Computed values

At the HISS level, near-interfacial V_O in an amorphous ZrO<sub>2</sub>/Al<sub>2</sub>O<sub>3</sub> bilayer, both layers amorphous (site in the amorphous Al<sub>2</sub>O<sub>3</sub> film, 0.1 Å off interface 1, bonds to 1 aluminum and 2 zirconium) (remark: one site in one model; a metastable level in HSE06; the glass itself may hold the carrier; a nearby site is lower; a lower state of another sort isn't counted; the same calculation in HSE06 missed its lab check) shows a transition level above valence band of amorphous ZrO2 (0/-1) of 4.99 eV.